DFT results

Calculations on tetragonal FeIn$_{3}$ (#136) with DFT (r2SCAN) yield a median energy of the optical transitions of 2.342 eV. With DFT (r2SCAN), we obtain for InSnO3 (P-31m) a median energy of the optical transitions of 6.609 eV. With DFT-PBEsol, we obtain for orthorhombic BaAu$_{2}$SiS$_{2}$Se$_{2}$ (#18) a median energy of the optical transitions of 4.666 eV. With DFT-PBEsol, we obtain for tetragonal LaScVAsO$_{8}$ (#119) a median energy of the optical transitions of 7.469 eV and an energy of mixing from Sc2VAsO8 and La2VAsO8 in the I-4m2 structure of 43.59 meV/atom. Calculations on wurtzite BeSe with DFT (r2SCAN) yield a median energy of the optical transitions of 7.110 eV. With revPBE0, we obtain for Sn4Ge4SeSTe6 (Pm, No. 6) (remark: doubtful) a median energy of the optical transitions of 2.505 eV. With rMGGAC, we obtain for orthorhombic RbCsAu$_{4}$As$_{2}$ (#22) a median energy of the optical transitions of 2.813 eV. Calculations on monoclinic Cu$_{2}$AlGaBr$_{8}$ (#5) with revM06 yield a median energy of the optical transitions of 11.41 eV. With DFT (r2SCAN), we obtain for Sr3Al3Ge2NbO14 (P321) a median energy of the optical transitions of 10.40 eV. With DFT (r2SCAN), we obtain for tetragonal Cu$_{3}$PS$_{4}$ (#121) a median energy of the optical transitions of 4.352 eV. With DFT (r2SCAN), we obtain for Sc4TaNb3O16 (C2) a median energy of the optical transitions of 7.510 eV and an energy of mixing from ScTaO4 and ScNbO4 in the Pnc2 structure of 0.469 meV/atom. Calculations on monoclinic Ba$_{4}$Sn$_{3}$TeS$_{12}$ (#6) with HSEsol yield a median energy of the optical transitions of 5.626 eV. Calculations on triclinic AgLiCdSiSe$_{2}$S$_{2}$ (#1) with hybrid DFT (HSE06) yield a median energy of the optical transitions of 7.032 eV and an energy of mixing from AgLiCdSiS4 and AgLiCdSiSe4 in the I-4 structure of 2.095 meV/atom. Calculations on M'-type YTaO$_{4}$ with evGW@r²SCAN yield a median energy of the optical transitions of 11.59 eV. With DFT-PBEsol, we obtain for ZnSe (C222) a median energy of the optical transitions of 4.302 eV. Calculations on rhombohedral Ge$_{3}$NO$_{4}$F$_{3}$ (#146) with HSEsol yield a median energy of the optical transitions of 8.359 eV. With DFT (r2SCAN), we obtain for orthorhombic SrCdH$_{4}$F$_{8}$ (#22) a median energy of the optical transitions of 16.20 eV and an energy of mixing from SrH2F4 and CdH2F4 in the Fddd structure of 2.863 meV/atom. With evGW@r²SCAN, we obtain for orthorhombic SeO$_{2}$ (#26) a median energy of the optical transitions of 10.18 eV. Calculations on ZrW2O8 (C2/c) with B3PW91 yield a median energy of the optical transitions of 9.040 eV. Calculations on tetragonal Cs$_{2}$TeCl$_{4}$I$_{2}$ (#139) with DFT (r2SCAN) yield a median energy of the optical transitions of 5.063 eV. Calculations on Ba4Sr4Cu3AgSb4 (P-43m) with revPBE0 yield a median energy of the optical transitions of 1.980 eV. With rev-vdW-DF2, we obtain for monoclinic AlInB$_{8}$P$_{6}$Sb$_{4}$ (#6) a median energy of the optical transitions of 4.572 eV and an energy of mixing from InB4P3Sb2 and AlB4P3Sb2 in the R3m structure of -2.355 meV/atom. Calculations on monoclinic In$_{2}$AlGaO$_{6}$ (#8) with rev-vdW-DF2 yield a median energy of the optical transitions of 8.304 eV and an energy of mixing from InGaO3 and InAlO3 in the Cmc21 structure of 2.052 meV/atom. With DFT (r2SCAN), we obtain for monoclinic ZnV$_{2}$O$_{6}$ (#5) a median energy of the optical transitions of 5.869 eV.